DFT results

EAM (force field) gives Ag₃Cu₂Ni₂ (C2/m, no. 12) an atomic volume of 14 Å^3/atom. HSE06+D3(BJ) gives C₆Cl₄O₂ (P2₁/c, no. 14) (remark: doubtful) a directionally averaged hole effective mass (harmonic mean) of 2.633 m0.